Calculated properties

Calculations on an In atom (neighbours O at 2.03, 2.08, 2.18 and 2.23 Å; H at 1.94 Å; nearest metal In at 3.06 Å; 1.94 Å from the defect) at an O vacancy holding one H (charge +1; as H on metal; the missing O was bonded to 4 In; nearest metals In at 2.2 Å, In at 2.3 Å, In at 2.5 Å, In at 2.5 Å and Ga at 3.5 Å) in amorphous InGaZnO4 of low density (5.53 g/cm³) with DFT (r2SCAN) (remark: such values missed their lab check, which had only other elements; a learned potential made the glass) yield a ¹¹⁵In quadrupolar coupling constant C_Q of -239 MHz and a quadrupolar asymmetry of 0.85.